FeCo$_{6}$Pd [P3m1, No. 156] / r²SCAN / net moment: 1.75 μB per atom
PtCu3 [I4/mmm], (100) surface, 5.6 Å film / WC (remark: doubtful: it includes the strain energy of another functional's geometry) / surface energy: 2.22 J/m²